Compound, Space group, System, Method, Remark, Result, experimental value
InBi4Se7, P-3m1, +2% biaxial strain in the (0001) plane, HSE06+D3(BJ), "doubtful: the average over energy may be far from the value at the Fermi level itself, and can even change the other way", electronic DOS in a window of about ±0.4 eV centered on the Fermi energy 0.234 states/eV per atom, -
BaMg2LaFe, P4/mmm, P4/mmm order, DFT (PBEsol), -, electronic DOS in a window of about ±0.4 eV centered on the Fermi energy 0.894 states/eV per atom, -
BaCa3Rh6Cu2, R3m, -3.6% uniaxial strain along [0001], optB88-vdW, -, electronic DOS in a window of about ±0.4 eV centered on the Fermi energy 0.917 states/eV per atom, -
CrPt5P, P4/mmm, spins up-up-down, LDA (VWN), -, electronic DOS in a window of about ±0.4 eV centered on the Fermi energy 0.805 states/eV per atom; spin polarization P close to the Fermi level 21.13 %; largest local magnetic moment (spin contribution) 2.931 Bohr magnetons; E − E(FM start) 81.67 meV per Cr atom, -
HfTa2W8, C2/m, -, r2SCAN+rVV10+SOC, -, electronic DOS in a window of about ±0.4 eV centered on the Fermi energy 0.499 states/eV per atom, -
Hf2TiIrO8, C2/m, -, vdW-DF2, -, electronic DOS in a window of about ±0.4 eV centered on the Fermi energy 0.317 states/eV per atom; spin polarization P close to the Fermi level -40.70 %; largest local magnetic moment (spin contribution) 0.606 Bohr magnetons, -
Cr4GaTe4Se4, F-43m, -, r2SCAN meta-GGA, "doubtful: a missing or small moment may come from starting with too little spin, or none", electronic DOS in a window of about ±0.4 eV centered on the Fermi energy 0.678 states/eV per atom, -
Ta6W5Nb, Immm, -1.5% biaxial strain in the (001) plane, DFT-LDA, -, electronic DOS in a window of about ±0.4 eV centered on the Fermi energy 0.832 states/eV per atom, -
Pb2CdSnTe4, Cccm, +1.6% uniaxial strain along [100], HSE06 hybrid DFT, -, electronic DOS in a window of about ±0.4 eV centered on the Fermi energy 0.043 states/eV per atom, -
Nb2Mo3Se10, Cm, -3.6% biaxial strain in the (001) plane, GFN1-xTB (tight binding), doubtful: it relaxed to a cell whose proportions differ from the given one's by over 8%, electronic DOS in a window of about ±0.4 eV centered on the Fermi energy 0.592 states/eV per atom; strain-induced change in total energy 22.24 meV atom⁻¹; average in-plane stress (σxx + σyy)/2 (tensile > 0) -6.052 GPa, -
Mo2Sn3Se10, C2/m, -, rev-vdW-DF2, -, electronic DOS in a window of about ±0.4 eV centered on the Fermi energy 0.533 states/eV per atom, -
Mg2HfZrRh2Ga2, P-4m2, P-4m2 order with 67% unlike pairs, r2SCAN+rVV10, -, electronic DOS in a window of about ±0.4 eV centered on the Fermi energy 0.503 states/eV per atom, -
Fe2Pd3Au, P4/mmm, no spin, r2SCAN meta-GGA, -, electronic DOS in a window of about ±0.4 eV centered on the Fermi energy 1.723 states/eV per atom, -
SrPtAl, P2_13, -, LAK, -, electronic DOS in a window of about ±0.4 eV centered on the Fermi energy 0.472 states/eV per atom, -
KBaMo6Se6, P-6, -, r2SCAN+SOC, -, electronic DOS in a window of about ±0.4 eV centered on the Fermi energy 0.273 states/eV per atom, -
La2FeO4, Fmmm, -, DFT (PBEsol), doubtful: it relaxed to a cell whose proportions differ from the given one's by over 8%, electronic DOS in a window of about ±0.4 eV centered on the Fermi energy 0.338 states/eV per atom; spin polarization P close to the Fermi level -51.65 %; largest local magnetic moment (spin contribution) 2.474 Bohr magnetons, -
Ta2Pt2S6TeSe, Cm, -, r2SCAN meta-GGA, -, electronic DOS in a window of about ±0.4 eV centered on the Fermi energy 0.389 states/eV per atom, -
VNi, Pmma, -, r2SCAN meta-GGA, -, electronic DOS in a window of about ±0.4 eV centered on the Fermi energy 0.917 states/eV per atom; energy relative to the CsCl-type phase -127.2 meV atom⁻¹, -
copper germanium sulfide, Cm, -, SOGGA11, -, electronic DOS in a window of about ±0.4 eV centered on the Fermi energy 0.362 states/eV per atom, -
Mo4Mn5CrNi2, C2/m, -, SOGGA, -, electronic DOS in a window of about ±0.4 eV centered on the Fermi energy 1.016 states/eV per atom, -
Pb3Zn3S2Te4, P4mm, -, r2SCAN meta-GGA, -, electronic DOS in a window of about ±0.4 eV centered on the Fermi energy 0.269 states/eV per atom, -
HfMn2Ni9, P4/mmm, -0.75% uniaxial strain along [100], HSE06 hybrid DFT, -, electronic DOS in a window of about ±0.4 eV centered on the Fermi energy 0.233 states/eV per atom; spin polarization P close to the Fermi level -20.72 %; largest local magnetic moment (spin contribution) 3.970 Bohr magnetons, -
molybdenum monocarbide, P6_3/mmc, on the lattice of MoN, r2SCAN meta-GGA, -, electronic DOS in a window of about ±0.4 eV centered on the Fermi energy 0.334 states/eV per atom; G_Hill 242.2 GPa; Young's modulus E in the Hill approximation 608.9 GPa; Voigt-Reuss-Hill Poisson ratio ν_VRH 0.257; longitudinal sound velocity vl (polycrystalline) 9.111 km s⁻¹; polycrystalline transverse sound velocity 5.210 km s⁻¹, unstrained MoC (hexagonal): Poisson's ratio = 0.204
Cu3InSb2, Cmcm, -, HSE06 hybrid DFT, -, electronic DOS in a window of about ±0.4 eV centered on the Fermi energy 0.293 states/eV per atom, -